DFT results

WMo3Se5Te3 (space group P1) by LDA -> theoretical largest Eg near the Fermi energy 0.691 eV, theoretical energy gap between occupied and unoccupied states 0.691 eV
KZrF5 (space group Immm) by LDA -> theoretical largest Eg near the Fermi energy 5.981 eV, theoretical energy gap between occupied and unoccupied states 5.981 eV